Within r²SCAN+rVV10, a free-standing HfO2 slab (parent phase: monoclinic P21/c, orientation: (001), cation layers: 6) (4 H2O adsorbed on each surface per 26 Å² cell) (remark: not checked against measurements; some molecules are loosely bound and turn easily; sensitive to the arrangement of H; the k-mesh can miss a band edge) is found to have an electron affinity (EA) based on the bulk conduction band edge, averaged over the top and bottom surfaces of 2.18 eV.
Within HSE06 on r²SCAN+rVV10 geometries, a Pca2_1 Hf0.5Zr0.5O2 (100) slab in vacuum (6 cation layers) (polar along c, Hf and Zr ordered in alternate layers, after adsorption of 1 NH3 on each face of the 26 Å² cell) (remark: not checked against measurements; sensitive to the arrangement of H; the k-mesh can miss a band edge) is found to have an electron affinity χ of the positively poled surface, referenced to the bulk conduction band minimum of 1.70 eV and an Eea relative to the bulk conduction-band edge (negatively polarised face) of 1.94 eV.